First-principles data

We ran HSE06 on Mg$_{2}$Zn$_{2}$Se$_{3}$Te (P3m1, No. 156) (in the unit cell of Cd$_{2}$Zn$_{2}$Se$_{3}$Te) and found that its theoretical smallest direct gap is 1.609 eV. When TlCaF$_{3}$ (Pm-3m, No. 221) is calculated with r2SCAN, the theoretical smallest direct gap is 4.937 eV. When NaLaTi$_{2}$O$_{6}$ (P4/mmm, No. 123) is calculated with PBEsol, the theoretical smallest direct gap is 2.158 eV. When Sr$_{2}$ScO$_{3}$F (P4/nmm, No. 129) is calculated with optPBE-vdW, the theoretical smallest direct gap is 3.979 eV.